Simulation summary

Q: What does r2SCAN+rVV10 give for an unsupported (100) nanosheet comprising 6 cationic layers of orthorhombic Pca21-Hf0.5Zr0.5O2 (polar axis c, Hf and Zr in alternate planes, 1×2 cell, bare, doped with 2 N for O and 1 O vacancy per 51 Å² cell, dopants in the middle layers) (remark: not checked against measurements; the doped film is only metastable)?
A: The mean number of cations bound to N is 4, the mean bond length of N is 2.130 Å, the mean Bader charge of N is -1.67 e, the shortest distance from O vacancy to N is 3.82 Å, the shortest distance from N to N is 2.77 Å and the mean change in the bond vectors far from the dopants is 0.12 Å.